Task: estimate the GGA-PBE result for AlIn2As2Sb (space group Imm2, #44) (+2.25% shear strain between [010] and [001]).
Answer: average nearest-neighbour interatomic distance 2.627 Å, d_min(Al–first shell) 2.547 Å and longest Al–neighbour distance in the first coordination sphere 2.686 Å